| formula | case | functional | remark | result |
|---|---|---|---|---|
| amorphous SiO2 with 4.1 OH per nm² | reaction O-H* + Hf(NMe2)4 → O-Hf(NMe2)3* + HNMe2 (Hf(NMe2)4 = tetrakis(dimethylamido)hafnium) at a full inhibitor layer of 1,2,4-triazole (bound by triazole + OH* → C2H2N3* + H2O; 3.4 per nm²), less one molecule per cell,, 1.45 nm² cell | ωB97M-V//r2SCAN+rVV10 | not checked against measurements; one patch of a glass that a learned potential made; the slab has a lower form | E(adsorbed products) − E(separated reactants) -1.90 eV; E(separated products) − E(separated reactants) -1.39 eV |
| CN* → C* + N* on Mo(110) | - | rev-vdW-DF2 | not checked against measurements | reaction energy relative to isolated adsorbed species, without coadsorbate interactions -0.51 eV |
| decomposition of surface-bound CH3CH2NHCH3 to surface-bound CH3CHNHCH3 and hydrogen adatom on Ru(10-15) | - | RPBE//rev-vdW-DF2 | not checked against measurements | reaction energy relative to isolated adsorbed species, without coadsorbate interactions -0.39 eV |
| W(110), with half a layer of O in threefold hollows (2×1) | reaction Hf(NMe2)4 → C8H23HfN4* + H* (by C-H scission, on the surface's metal atoms; Hf(NMe2)4 = tetrakis(dimethylamido)hafnium), 1.13 nm² cell | rev-vdW-DF2//r2SCAN+rVV10 | not checked against measurements | E(adsorbed products) − E(separated reactants) -2.18 eV |